Calculated properties

scalar-relativistic PBE0 predicts that an isolated neutral Rh–Pd atom pair (lowest-lying state found, unrestricted orbitals) (remark: unlike r2SCAN's) has a net number of unpaired electrons at 0.7 Å of 3 and a net number of unpaired electrons at 0.8 Å of 3.
r2SCAN+rVV10 predicts that the 180° domain wall on (010) in polar orthorhombic (Pca21) ZrO2 (with the tetragonal pattern kept and the polar layers in register, at +2% biaxial strain across the polar axis) (remark: not checked against measurements) has a DW energy of 241.3 mJ/m², a barrier to translate the whole wall by one step with each O remaining in its original cation tetrahedron of 21.4 mJ/m², a threshold field Eth for barrierless rigid DW displacement at 0 K, O ions remaining in their cation tetrahedra of 1.8 MV/cm, a change in polarization across the wall, with oxygen staying in its cation tetrahedron of 91.0 μC/cm² and an excess length normal to the domain wall of 9 pm.
r2SCAN with semicore states gives an O atom (bonded to 1 Ga and 3 Zn at 1.83 to 2.11 Å) in amorphous InGaZnO_x (In/Ga/Zn molar ratio 3/1/2) (non-defective cell, melt-quench realization 7) (remark: such values missed their lab check; a learned potential made the glass) a ¹⁷O NMR quadrupolar coupling parameter C_Q of 1.81 MHz.
HSE06 ΔSCF on r2SCAN+rVV10 geometries gives a Cl atom (in ClMoO2; bonded to Mo) of the adsorbed product of the step O-H* + MoO2Cl2 → O-MoO2Cl* + HCl on bixbyite-phase In2O3(111) after hydroxylation, with 3.4 OH/nm² in bridging positions (adsorption density 0.56 nm⁻²) (remark: not checked against measurements; the product may have lower forms) a Cl 2p3/2 binding energy shift relative to Cl bonded to Mo in gas-phase MoO2Cl2 of -1.76 eV.
harmonic transition-state theory on RPBE//rev-vdW-DF2 predicts that the reaction MoH2(Cp)* → MoH(Cp)* + H* on Si-terminated hexagonal MoSi2(10-11) has a log10 kf(200 °C) in s⁻¹ of 10.7, a log10 kf(300 °C) in s⁻¹ of 11.2, a log10 kf(400 °C) in s⁻¹ of 11.5 and a log₁₀(k_−1/s⁻¹), reverse step, per site with θ = 1 for each reacting adsorbate, T = 300 °C of 9.3.
ωB97M-V//ωB97X-D3(BJ) gives the gas-phase insertion reaction of SiF2 with TiI4 giving Ti(SiF2I)I3 an Eckart tunneling correction factor for the highest transition state at 100 °C of 1, an Eckart tunneling correction factor for the highest transition state at 200 °C of 1, an Eckart tunneling correction factor for the highest transition state at 300 °C of 1 and an Eckart tunneling correction factor for the highest transition state at 400 °C of 1.
optB88-vdW//r2SCAN+rVV10 predicts that the reaction C2H5O* + H2O → EtOH + OH* at a full inhibitor layer of ethanol (bound by EtOH → C2H5O* + ½ H2; 5.7 per nm²) on bare Ru(0001) (1.57 nm² cell) (remark: r2SCAN+rVV10 missed its lab check on layers' densities and losses; a barrierless path may exist; includes a rearrangement of the surface) has an energy barrier with respect to the adsorbed state of 0.14 eV.
scalar-relativistic r2SCAN predicts that an isolated neutral Tc–Ta atom pair (minimum-energy electronic state among those found) has an energy of the highest occupied orbital at an internuclear distance of 0.35 Å of -5.71 eV, an energy of the highest occupied orbital at an internuclear distance of 0.4 Å of -2.34 eV, an energy of the highest occupied orbital at an internuclear distance of 0.45 Å of -3.03 eV, an energy of the highest occupied orbital at an internuclear distance of 0.5 Å of -2.87 eV, an energy of the highest occupied orbital at an internuclear distance of 0.6 Å of -2.69 eV and an energy of the highest occupied orbital at an internuclear distance of 0.7 Å of -2.95 eV.